{"formula": "diamond cubic Si", "sg": "Fd-3m", "case": "Ga on Si's site next to In on Si's site, charge -1, spin 1/2, about C3v symmetry, nucleus: Si with 4 Si at 2.34 to 2.36 Å, 6.19 Å from the atom with the most spin, mean of 3 alike", "xc": "r²SCAN on HSE06 geometries", "remark": "the isotropic part lacks core polarization", "Si-29 contact hyperfine constant [MHz]": -16.1, "²⁹Si anisotropic hyperfine parameter b (with A∥ = a + 2b) [MHz]": -3.17}